crystal & space group & case & theory & remark & classical capture barrier from the configuration-coordinate curves (electron capture at charge +3) [eV] & Marcus capture barrier (electron capture at charge +3) [eV] & Marcus capture barrier (hole capture at charge +2) [eV] \\
\hline
InGaZnO$_{4}$ & P2/m & tungsten-on-gallium substitution, ordered-cation model, N↑ − N↓ equivalent to 0 μB at q = +3 and 1 μB at q = +2 & HSE & from an extrapolated curve; such barriers missed their lab check, and real ones can be far lower & 0.02 & 0.02 & 0.32 \\